When a Ge vacancy near the interface of SiO2 on Si0.75Ge0.25(110) strained to Si (2.9 Å into the Si0.75Ge0.25 from interface 1, at a site bonded to 1 Ge + 3 Si) is calculated with DFT-HSE06 (remark: one site in one model; one charge is only metastable; the defect moves or rebonds away from this site; not converged with the cell's size; this method missed its lab check; includes rebonding), the defect transition level above the valence band of Si0.75Ge0.25 for charge -3 → -2, without lattice relaxation after the transition is 1.08 eV and the configuration-coordinate difference ΔQ between the -2 and -3 charge states is 8.7 amu^½ Å.